Calculated properties

| Compound | System | Theory | Remark | Result |
|---|---|---|---|---|
| OH⁻-mediated Y–O bond cleavage in the Y(OH)$_2$(H$_2$O)-OSi(OH)$_3$ cluster model of yttrium silicate in aqueous solution | 3 further explicit waters, etchant at 1 mol/L, hydrolysis | LC-ωPBE-D3(BJ)/SMD//B3LYP-D4 | this method missed its lab check; the metal has fewer neighbors than in many solids, so may react far more easily than its film; the metal may hold too few waters; ωB97M-V's barriers on metals are below measured ones; forms with a further bridge, which can be much lower, were left out | ΔG‡ at 25 °C (maximum rise in G from the reactants or any prior minimum) 32.9 kJ mol⁻¹; log10 of the pseudo-first-order Eyring rate constant per bond in s⁻¹ at 25 °C and 1 mol/L etchant 7.0 |
| amorphous In-Ga-Zn oxide (In:Ga:Zn = 3:1:1) | O atom (bonded to 2 In, 1 Ga and 1 Zn; 2.77 Å from the defect) at interstitial H (charge -1; as a hydroxyl; nearest metals In at 2.7 Å, In at 2.8 Å, In at 2.9 Å, Ga at 2.9 Å and Zn at 3.1 Å) | r²SCAN | such values missed their lab check; a learned potential made the glass; it may ionize in a larger cell; metals trap two of the electrons, and in HSE06 such forms are almost never as stable as charge +1; includes a lasting rearrangement of the glass | ¹⁷O QCC (C_Q) -2.67 MHz; η (EFG) 0.57 |
| COH on Co(0001) | - | RPBE//rev-vdW-DF2 | the same calculation in rev-vdW-DF2 missed its lab check | formation energy relative to CH$_4$(g), H$_2$O(g) and H$_2$(g) 2.01 eV |
| NiAl (CsCl prototype), Σ5 (310)[001] symmetric tilt grain boundary, interstitial H | most stable site, one solute atom per 0.78 nm² | r²SCAN | - | shortest H-Ni distance from the solute 1.65 angstrom; net atomic charge of the H solute (Bader) -0.29 e; Voronoi cell volume of the H solute 9.0 Å^3 |
| As in place of one Si atom 0.6 Å below the Si-terminated hexagonal MoSi2(10-11) surface | - | BEEF-vdW on rescaled rev-vdW-DF2 geometries | the same calculation in rev-vdW-DF2 missed its lab check on pure metals | reaction energy of As-for-Si substitution by AsH$_3$ gas, with 3/2 H$_2$(g) and solid Si as by-products -1.10 eV; seg. energy (ref. like site at depth 4.5 Å, negative favors this site) -1.38 eV |
| one copper atom on an unsupported 1H-MoSe$_2$ monolayer with a pair of selenium vacancies stacked directly above one another in the two faces | - | HSE06+rVV10 on r2SCAN+rVV10 geometries | the same calculation in r2SCAN+rVV10 missed its lab check | depth of the deepest binding site below the free-atom energy (positive if bound) 2.94 eV; energy of the transition state for crossing the sheet, with the free atom as zero -0.62 eV; energy at the global minimum site vs. adatom on the pristine sheet -1.67 eV; energy at the through-sheet saddle point with respect to an adatom on the defect-free sheet 0.65 eV |
| low-density non-crystalline InGaZnO$_4$ (mass density 5.24 g/cm³) | O atom (bonded to 2 In, 1 Ga and 1 Zn at 1.82 to 2.65 Å), defect-free, quenched sample 6 | LAK on r2SCAN geometries | such values missed their lab check; a learned potential made the glass | ¹⁷O QCC (C_Q) -3.90 MHz |
| gas-phase reaction BMe2(CF3) → BMe(CF3) + Me | - | ωB97M-V//PBE0-D3(BJ) | not checked against measurements | reaction enthalpy for bond cleavage at 298 K 461.0 kJ mol⁻¹; Gibbs energy change on reaction at 298 K and 1 bar 413 kJ mol⁻¹; Gibbs energy change on reaction at 500 K and 1 bar 379 kJ mol⁻¹; Gibbs energy change on reaction at 700 K and 1 bar 345 kJ mol⁻¹ |